DFT results

Hg2CdZnS4 (P-42m) by HSE06 → calculated least direct gap 1.42 eV
Tl₂ICl (I4̄m2), carriers: electrons by HSE06 → least vertical distance from the electrons' band to the next, near its edge, in HSE06, up to 5 eV 0.48 eV